When EuCo9Si2 (I41/amd) is calculated with r2SCAN+DMFT at 600 K with a fixed double counting and no 4f levels on divalent Eu, the solar-weighted absorptance of a smooth, flat surface from dynamical mean-field theory is 34.4 %, the reflectivity at 5000 nm (DMFT) is 86 % and the ħω_p (DMFT, σ(ω) integrated from 0 to 0.5 eV) is 4.58 eV.